Computed values

Task: estimate the GGA-PBEsol result for Ca3InO (calcium indium oxide) in P63/mmc.
Answer: formation energy -1.4 eV/atom

Q: What does MACE-MPA-0+D3(BJ) (machine-learned potential) give for Hf2SeTe3 in P-3m1?
A: The formation energy is -0.9 eV/atom.

Task: estimate the r²SCAN result for Ni8Si7Ge in R3.
Answer: formation energy -0.3 eV/atom

Q: What does r²SCAN give for Cd2SiGeP4 in I-4?
A: The formation energy is -0.2 eV/atom.

Q: What does r²SCAN give for the Ba-Pt-Ga compound Ba2PtGa in R3m?
A: The formation energy is -0.7 eV/atom.

Task: estimate the r2SCAN+D3(BJ) result for In3Ga3SeTe5 in Cm.
Answer: formation energy -0.5 eV/atom

Q: What does r2SCAN+rVV10+SOC give for Rb2KRhCl6 (rubidium potassium rhodium chloride) in P-3m1?
A: The formation energy is -1.8 eV/atom.

Q: What does GGA-PBEsol give for Co21B6Sn2 in Fm-3m?
A: The formation energy is -0.2 eV/atom.

Task: estimate the optB86b-vdW result for the Pd-Au-Zn compound Pd5Au2Zn2 in C2/m (remark: doubtful: it includes the strain energy of another functional's geometry).
Answer: formation energy -0.3 eV/atom

Task: estimate the r2SCAN+D3(BJ)-ATM+SOC result for SrAu3Si2 (strontium gold silicide) in C2/m (remark: doubtful: it includes the strain energy of another functional's geometry).
Answer: formation energy -0.5 eV/atom

Task: estimate the PET-MAD-S 1.6 (machine-learned potential) result for ScInTe2 (scandium indium telluride) in R-3m.
Answer: formation energy -1.0 eV/atom

Task: estimate the HSE result for HfO2 in Pbcn.
Answer: formation energy -3.6 eV/atom
As measured, HfO2 (monoclinic, P21/c) has a formation enthalpy of -3.9547 eV/atom (298 K).

Task: estimate the GGA-PBEsol result for TiNb2Si2 (titanium niobium silicide) in P4/mbm.
Answer: formation energy -0.8 eV/atom

Task: estimate the GGA-PBEsol result for Cd3Zn2Se3S2 in Cm.
Answer: formation energy -0.6 eV/atom

Q: What does optB88-vdW give for Y5HfN6 (yttrium hafnium nitride) in C2/m (remark: doubtful: it includes the strain energy of another functional's geometry)?
A: The formation energy is -2.1 eV/atom.

Q: What does r²SCAN give for Mo3RuN4 in P-6m2?
A: The formation energy is -0.3 eV/atom.

Task: estimate the WC result for Sc3Cu4Si2 in P-62m (remark: doubtful: it includes the strain energy of another functional's geometry).
Answer: formation energy -0.6 eV/atom

Task: estimate the PET-OMAD-S (machine-learned potential) result for CdCuSi2P4 in I-4.
Answer: formation energy -0.2 eV/atom

Q: What does r²SCAN give for In2AlGa2As4Bi in C2221?
A: The formation energy is -0.3 eV/atom.

Task: estimate the HSE result for Lu3Au5 in P-62m.
Answer: formation energy -0.8 eV/atom

Q: What does PET-OMat-S (machine-learned potential) give for Au6Ag2Ge (gold silver germanide) in Cmmm?
A: The formation energy is 0.0 eV/atom.

Task: estimate the OFR2 result for HfZr2Fe6Al3 in Immm (remark: doubtful: it includes the strain energy of another functional's geometry).
Answer: formation energy -0.3 eV/atom

Q: What does PBEsol+D3(BJ) give for MgAg2I4 (magnesium silver iodide) in I-42m?
A: The formation energy is -0.8 eV/atom.

Task: estimate the AM05 result for ZrRu2Si2 (zirconium ruthenium silicide) in I4/mmm (remark: doubtful: it includes the strain energy of another functional's geometry).
Answer: formation energy -0.8 eV/atom